## tetragonal TaPd2Zn (110) (space group P4/mmm, No. 123), slab thickness = 8.0 Å
DFT (LDA) results
remark: doubtful: it includes the strain energy of another functional's geometry
surface energy γ: 2.34 J/m^2

## tetragonal WPd3 (100) (space group I4/mmm, No. 139), slab thickness = 3.8 Å
EAM (force field) results
surface energy γ: 1.74 J/m^2